Calculated properties

| Crystal | Space group | Case | Functional | Remark | Result |
|---|---|---|---|---|---|
| the aqueous equilibrium [MoCl5(H2O)]⁻ + Cl⁻ ⇌ [MoCl6]²⁻ + H2O | - | - | r2SCAN-D4/SMD//B3LYP-D4 with 12 explicit outer waters | the same calculation in ωB97M-V/SMD missed its lab check; the method's mean absolute error on like measurements is 1.9 log units; a species may have a lower form | log stability constant (log₁₀ K) at 25 °C -6.8 |
| the reaction PtO* → Pt* + O* on Pt(111) | - | - | RPBE//rev-vdW-DF2 | this method puts whole depositions too far uphill | reaction energy with each species adsorbed separately 0.44 eV |
| orthorhombic antipolar ZrO2 (space group No. 61, Pbca) containing aluminum on 6.25% of its cation sites and charge-balancing oxygen vacancies on 1.56% of its O sites | - | Zr30Al2O63 SQS supercell, one configuration, matched to the polar phase's (111) plane at +2% biaxial strain, own lowest-energy orientation | r2SCAN+rVV10 | - | average volume per cation 34.28 Å3; average in-plane normal stress, (σ_1 + σ_2)/2, tension positive 8.2 GPa |
| free-standing (100) slab of antipolar orthorhombic (Pbca) Hf0.5Zr0.5O2 with 6 cation layers | - | indexing cell: 10.0 × 5.2 × 5.1 Å, cation order: alternating Hf/Zr planes, biaxial strain: -3%, adsorbates: none | r2SCAN+rVV10 | not checked against measurements; it may have no barrier to the lower form; only metastable | interlayer spacing between cation layers 1 and 2 (numbered from the surface, averaged over both faces) 2.657 angstrom; interlayer spacing between cation layers 2 and 3 (numbered from the surface, averaged over both faces) 2.749 angstrom; interlayer spacing between cation layers 3 and 4 (numbered from the surface, averaged over both faces) 2.397 angstrom |
| La2Zn3Ge6 | Cmcm | r2SCAN structure, axes c < a < b | r2SCAN + spin-orbit coupling + Boltzmann transport with a constant mean free path | not checked against measurements | Δρ_⊥/ρ_0 (orbital, averaged over three axes, Bλ = 100 T·nm) 6.7 %; Δρ_⊥/ρ_0 (orbital, averaged over three axes, Bλ = 1000 T·nm) 130 %; ordinary (orbital) longitudinal magnetoresistance averaged over three axes at a field–mean-free-path product of 100 T nm 2.3 %; ordinary (orbital) longitudinal magnetoresistance averaged over three axes at a field–mean-free-path product of 1000 T nm 23 % |
| C54 Si2Ti | Fddd | Nb(Ti)-V(Ti) complex, at the global minimum of its migration energy profile | RPBE | a rival form or path lies close; not checked against measurements | lowest eigenvalue of the elastic dipole tensor (positive for lattice expansion) -3.7 eV; intermediate eigenvalue of the elastic dipole tensor (positive for lattice expansion) -1.1 eV; maximum eigenvalue of the elastic dipole tensor P_ij (positive = expansive) -0.9 eV |
| Se interstitial defect inside an unsupported 2H-WSe2 monolayer with 2% in-plane biaxial compressive strain | - | - | HSE06 | the same atoms are lower as another defect; the spin is unsure; such sites, shapes and spins missed their lab check | spin magnetic moment per supercell, charge state -1 1 μB |
| gas-phase dissociative electron attachment e⁻ + SiMeBr2 → SiMeBr⁻ + Br | - | - | B2GP-PLYP-D3(BJ)//ωB97X-D3(BJ) | not checked against measurements | thermochemical threshold at 0 K 1.73 eV |
| Y/Nb co-substituted Pca2₁ ZrO2 (Y on 6.25% of cation sites, Nb on 6.25% of cation sites) | - | stress-free, one Zr28Y2Nb2O64 SQS, homogeneous ferroelectric reversal, oxygen shifting across the cation planes via the Pbcm phase | r2SCAN+rVV10 | - | transition-state cell volume normalised by the number of cation sites 33.21 Å3; computed E_gap (at the transition state) 3.73 eV |
| a-SiO2 slab with 4.1 surface OH per nm² | - | reaction O-[C6H12BO2]* + MoO2Cl2 → O-MoOCl2(O[C6H12BO2])* at a full inhibitor layer of pinacolborane (bound by HBpin + H* → BC6H12O2* + H2; 2.8 per nm²), at a gas pressure of 10 Pa, in a 1.45 nm² simulation cell | transition-state theory on r2SCAN+rVV10 | not checked against measurements; an unconfirmed saddle; one patch of a glass that a learned potential made; the product can fall back, so it assumes a further step that takes 1 s; the reference layer relaxed to a lower form; the slab has a lower form; with estimated vibrations | log10 of the site-normalized net reaction rate in s⁻¹ at 250 °C, with competing channels neglected -12.2; log10 of the site-normalized net reaction rate in s⁻¹ at 400 °C, with competing channels neglected -12.5; log10 of the site-normalized net reaction rate in s⁻¹ at 550 °C, with competing channels neglected -12.6 |
| N on O's site in amorphous InGaZnO4 | - | at an O site originally bonded to Ga at 1.92 Å, Zn at 1.94 Å, Zn at 1.99 Å, Zn at 2.06 Å, Fermi level at the conduction band minimum, against ½N2 and ½O2 | HSE06 | a learned potential made the glass; not checked against measurements, and a related check on crystals missed; a single hole may be bound too weakly; one site in one model | formation energy in charge state 0 4.95 eV |
| amorphous indium zinc oxide with an atomic In:Zn ratio of 5:1 | - | O atom (neighbours In at 2.14 Å (which has 6 O), In at 2.21 Å (5 O), In at 2.27 Å (5 O), In at 2.36 Å (5 O); 1.92 Å from the defect) at an O vacancy (charge +2; the missing O was bonded to 2 In and 1 Zn; nearest metals In at 1.9 Å, Zn at 2.0 Å, In at 2.2 Å, In at 3.0 Å and In at 3.2 Å) | r2SCAN ΔSCF | not checked against measurements; a learned potential made the glass; the structure isn't a minimum in HSE06; without the cell's charged background, about 0.2 eV higher per unit of positive charge | O 1s core-level binding energy shift relative to the O average in the defect-free film 0.38 eV |